Task: estimate the LAK on r2SCAN geometries result for an O atom (bonded to 1 Ga and 2 Zn at 1.84 to 1.93 Å) in amorphous InGaZnO4 of low density (5.53 g/cm³) (defect-free, quenched sample 5) (remark: such values missed their lab check; a learned potential made the glass).
Answer: quadrupole coupling C_Q of ¹⁷O 4.85 MHz

Task: estimate the LAK on r2SCAN geometries result for an O atom (bonded to 2 In and 1 Zn; 3.27 Å from the defect) at interstitial H (charge +1; as a hydroxyl; nearest metals Zn at 2.4 Å, In at 2.4 Å, In at 2.7 Å, In at 2.8 Å and In at 3.0 Å) in amorphous mixed oxide of indium, gallium and zinc in the atomic proportions 4:2:3 (remark: such values missed their lab check; a learned potential made the glass).
Answer: quadrupole coupling C_Q of ¹⁷O 4.42 MHz

Task: estimate the LAK on r2SCAN geometries result for an O atom (bonded to 1 In and 2 Ga at 1.83 to 2.27 Å) in amorphous In-Ga-O with In:Ga = 1:1 (defect-free, melt-quenched sample 2) (remark: such values missed their lab check; a learned potential made the glass).
Answer: quadrupole coupling C_Q of ¹⁷O 3.87 MHz

Q: What does LAK on r2SCAN geometries give for an O atom (bonded to 1 In and 2 Ga; 3.39 Å from the defect) at interstitial H (charge +1; as a hydroxyl; nearest metals Ga at 2.4 Å, In at 2.7 Å, In at 2.7 Å, Ga at 2.9 Å and Ga at 3.1 Å) in amorphous mixed oxide of indium, gallium and zinc in the atomic proportions 4:1:1 (remark: such values missed their lab check; a learned potential made the glass)?
A: The quadrupole coupling C_Q of ¹⁷O is 4.17 MHz.

Task: estimate the LAK on r2SCAN geometries result for an O atom (bonded to 3 Ga; 2.68 Å from the defect) (the higher in coupling of 2 such) at an O vacancy holding one H (charge -1; as H on metal; the missing O was bonded to 3 Ga; nearest metals Ga at 1.6 Å, Ga at 1.6 Å, Ga at 2.1 Å, Ga at 3.3 Å and Ga at 3.4 Å) in Ga<sub>2</sub>O<sub>3</sub> in the amorphous state (remark: such values missed their lab check; a learned potential made the glass; metals trap two of the electrons, and in HSE06 such forms are almost never as stable as charge +1).
Answer: quadrupole coupling C_Q of ¹⁷O 6.41 MHz

Task: estimate the DFT-r2SCAN result for an O atom (bonded to 1 Ga and 2 Zn; 3.26 Å from the defect) at interstitial H (charge +1; as a hydroxyl; nearest metals Zn at 2.5 Å, In at 2.7 Å, In at 2.8 Å, In at 3.2 Å and In at 3.2 Å) in amorphous mixed oxide of indium, gallium and zinc in the atomic proportions 2:1:1 (remark: such values missed their lab check; a learned potential made the glass).
Answer: quadrupole coupling C_Q of ¹⁷O 5.30 MHz and field-gradient asymmetry η 0.43

Q: What does LAK on r2SCAN geometries give for an O atom (bonded to 2 In and 2 Ga; 4.00 Å from the defect) at interstitial H (charge -1; as a hydroxyl; nearest metals Ga at 2.3 Å, Ga at 2.4 Å, Ga at 2.5 Å, In at 2.5 Å and In at 2.8 Å) in amorphous mixed oxide of indium, gallium and zinc in the atomic proportions 2:3:1 (remark: such values missed their lab check; a learned potential made the glass; it may ionize in a larger cell; metals trap two of the electrons, and in HSE06 such forms are almost never as stable as charge +1)?
A: The quadrupole coupling C_Q of ¹⁷O is -2.15 MHz.

Q: What does DFT-r2SCAN give for an O atom (bonded to 1 In and 2 Ga; to 3 Ga without the defect; 2.89 Å from the defect) at an O vacancy holding one H (charge -1; as H on metal; the missing O was bonded to 1 In and 2 Ga; nearest metals Ga at 1.8 Å, Ga at 2.0 Å, Ga at 2.8 Å, In at 3.0 Å and Zn at 3.3 Å) in amorphous In-Ga-Zn oxide (In:Ga:Zn = 1:3:2) (remark: such values missed their lab check; a learned potential made the glass; metals trap two of the electrons, and in HSE06 such forms are almost never as stable as charge +1; includes a lasting rearrangement of the glass)?
A: The quadrupole coupling C_Q of ¹⁷O is 4.43 MHz and the field-gradient asymmetry η is 0.63.

Task: estimate the HSE06 on r2SCAN geometries result for an O atom (bonded to 3 In and 1 Zn at 2.06 to 2.36 Å) in amorphous mixed oxide of indium, gallium and zinc in the atomic proportions 3:1:1 (defect-free, melt-quenched sample 1) (remark: such values missed their lab check; a learned potential made the glass).
Answer: quadrupole coupling C_Q of ¹⁷O 2.21 MHz

Q: What does r2SCAN with semicore states give for an O atom (bonded to 4 Zn at 1.94 to 2.05 Å) in amorphous In-Zn oxide (In:Zn = 1:5) (defect-free, quenched sample 2) (remark: such values missed their lab check; a learned potential made the glass; the sign means little, as η is near 1)?
A: The quadrupole coupling C_Q of ¹⁷O is 2.05 MHz.

Q: What does HSE06 on r2SCAN geometries give for an O atom (bonded to 3 In at 2.12 to 2.21 Å) in In<sub>2</sub>O<sub>3</sub> in the amorphous state (defect-free, melt-quenched sample 2) (remark: such values missed their lab check; a learned potential made the glass)?
A: The quadrupole coupling C_Q of ¹⁷O is -3.22 MHz.

Task: estimate the HSE06 on r2SCAN geometries result for an O atom (bonded to 1 Ga and 2 Zn at 1.80 to 1.94 Å) in amorphous In-Ga-Zn oxide (In:Ga:Zn = 1:1:2) (defect-free, quenched sample 1) (remark: such values missed their lab check; a learned potential made the glass).
Answer: quadrupole coupling C_Q of ¹⁷O 4.87 MHz

Q: What does HSE06 on r2SCAN geometries give for an O atom (bonded to 4 Zn; 3.39 Å from the defect) at an O vacancy holding two H (charge +2; as one H on metal and a hydroxyl; the missing O was bonded to 2 In and 2 Zn; nearest metals Zn at 2.0 Å, In at 2.1 Å, In at 2.6 Å, Zn at 3.0 Å and Zn at 3.0 Å) in amorphous In-Zn-O with In:Zn = 1:2 (remark: such values missed their lab check; a learned potential made the glass)?
A: The quadrupole coupling C_Q of ¹⁷O is 2.92 MHz.

Q: What does LAK on r2SCAN geometries give for an O atom (bonded to 2 Ga and 1 Zn; 3.20 Å from the defect) at interstitial H (charge -1; as a hydroxyl; nearest metals Ga at 2.3 Å, Zn at 2.3 Å, In at 2.6 Å, Ga at 2.8 Å and Ga at 3.0 Å) in amorphous mixed oxide of indium, gallium and zinc in the atomic proportions 1:2:1 (remark: such values missed their lab check; a learned potential made the glass; it may ionize in a larger cell; metals trap two of the electrons, and in HSE06 such forms are almost never as stable as charge +1)?
A: The quadrupole coupling C_Q of ¹⁷O is 5.26 MHz.

Task: estimate the DFT-r2SCAN result for an O atom (bonded to 4 Ga; to 3 Ga without the defect; 2.34 Å from the defect) at interstitial H (charge -1; as H on metal; nearest metals Ga at 1.7 Å, Ga at 2.0 Å, Ga at 2.2 Å, Ga at 2.7 Å and Ga at 2.9 Å) in amorphous Ga-Zn-O with Ga:Zn = 5:1 (remark: such values missed their lab check; a learned potential made the glass; usually not the lowest form at this charge).
Answer: quadrupole coupling C_Q of ¹⁷O -2.89 MHz and field-gradient asymmetry η 0.85

Q: What does HSE06 on r2SCAN geometries give for an O atom (bonded to 1 Ga and 2 Zn; 2.48 Å from the defect) at interstitial H (charge +1; as a hydroxyl; nearest metals Zn at 2.3 Å, Zn at 2.4 Å, Zn at 2.5 Å, Zn at 2.8 Å and Zn at 3.2 Å) in amorphous Ga-Zn-O with Ga:Zn = 1:1 (remark: such values missed their lab check; a learned potential made the glass)?
A: The quadrupole coupling C_Q of ¹⁷O is 4.36 MHz.

Task: estimate the r2SCAN with semicore states result for an O atom (bonded to 3 In and 1 Ga at 1.89 to 2.36 Å) in amorphous In-Ga-O with In:Ga = 3:1 (defect-free, melt-quenched sample 2) (remark: such values missed their lab check; a learned potential made the glass).
Answer: quadrupole coupling C_Q of ¹⁷O -2.45 MHz